When the 102 O atoms in amorphous gallium-zinc oxide (5:1 Ga:Zn) (melt-quench model no. 6, without defects) is calculated with DFT (r2SCAN) (remark: such values missed their lab check; a learned potential made the glass), the mean size of the quadrupole coupling C_Q of ¹⁷O (over all) is 5.13 MHz, the mean size of the quadrupole coupling C_Q of ¹⁷O (over the 93 bonded to 3 metals) is 5.27 MHz and the mean size of the quadrupole coupling C_Q of ¹⁷O (over the 8 bonded to 4 metals) is 3.31 MHz.